Computed values

formula	space group	case	functional	remark	result
trigonal Rh₃CoRu₂	P3m1	-	PET-OMat-S (machine-learned potential)	-	cell volume per atom 13 A^3/atom
trigonal In₃NPAs	P3m1	selenium-for-phosphorus substitution (SeP), 1/4 substitution	DFT (PBEsol)	-	unit-cell parameter a 4.004 Å; c-axis lattice parameter 9.979 Å; average distance from the dopant site to its 4 nearest neighbors 2.672 Å; relative variation of the volume per atom 1.524 %
orthorhombic MgSiP₂O₈	Amm2	neutral missing phosphorus atom (VP) (site 1 of 2), 24-atom host supercell	DFT (PBEsol)	doubtful: the moment doesn't fit the electron count, so bands are partly filled on this k-mesh	total spin magnetic moment of the cell 1.997 Bohr magnetons; largest local magnetic moment (spin contribution) 0.754 Bohr magnetons
trigonal Ba₂Na₈KCs	P3m1	-	DFT (PBEsol)	-	density 1.889 g/cm^3; mean NN distance 3.828 Å; unit-cell parameter a 7.308 Å; c-axis lattice parameter 11.98 Å; avg. distance from K to its 16 NNs 4.323 Å; avg. distance from Cs to its 16 NNs 4.365 Å